When Ca$_2$PtO$_4$ [#55] (for T = 600 K) is calculated with r2SCAN, the median speed of heat-carrying phonons along the lowest-κ direction is 2.0 km/s and the median relaxation time of heat-carrying phonons along the lowest-κ direction is 3.8 ps. When Bi2TeS2 [R3m] (at 300 K) is calculated with r2SCAN+rVV10, the median speed of heat-carrying phonons along the lowest-κ direction is 1.4 km/s and the median relaxation time of heat-carrying phonons along the lowest-κ direction is 120 ps. We ran r2SCAN+U on Ba$_2$YFe$_3$O$_8$ [#123] (for T = 300 K) and found that its median speed of heat-carrying phonons along the lowest-κ direction is 2.2 km/s and its median relaxation time of heat-carrying phonons along the lowest-κ direction is 13 ps. We ran r2SCAN on open-framework Si (Si24) (for T = 600 K) and found that its median group speed of heat-carrying modes in the direction of best heat conduction is 3.7 km/s and its median relaxation time τ of the heat carriers in the direction of maximum thermal conductivity is 23 ps.